DFT-PBEsol gives a (001)-oriented surface of Ti3SiC (Pnma, No. 62) (11.8 Å thick layer) a workfunction of 4.03 eV.
GAM predicts that a (110)-oriented surface of TiNi3Zn2 (P4/mmm, No. 123) (5.8 Å thick layer) (remark: doubtful: it includes the strain energy of another functional's geometry) has an E_surf of 1.76 J m-2.
vdW-DF3-opt2 predicts that a (001)-oriented surface of arsenopyrite-type rhodium diantimonide (12.0 Å thick layer) (remark: doubtful: it includes the strain energy of another functional's geometry) has an E_surf of 1.06 J m-2.
r2SCAN+rVV10 gives Ti substituting for Pd in TaPd2 (Immm) (1 in 18) a DOS within ~0.4 eV of E_F of 0.638 states/eV per atom.
hybrid DFT (HSE06) gives the (100) surface of Nb3Si2 (P4/mbm) (10.1 Å film) (remark: doubtful: it includes the strain energy of another functional's geometry) an E_surf of 2.72 J m-2.
hybrid DFT (HSE06) gives Ca substituting for Cd in chalcopyrite cadmium tin phosphide (I-42d, No. 122) (1/8 substitution) a theoretical largest energy gap near the Fermi level of 1.237 eV and a theoretical energy of the lowest unoccupied state relative to the highest occupied state of 1.237 eV. Experimentally, undoped CdSnP2 (chalcopyrite, I-42d) has a band gap of 1.17 eV.
DFT (r2SCAN) predicts that a neutral missing Ge atom (6-fold site) in HfGe4SiN8 (R3m, No. 160) (28-atom host supercell, chemical potentials taken from the elemental phases) (remark: doubtful: it includes the strain energy of another functional's geometry) has an energy of formation of 6.43 eV.
DFT (r2SCAN) gives the (110) surface of PdCd (P4/mmm) (8.5 Å film) an E_surf of 1.17 J m-2.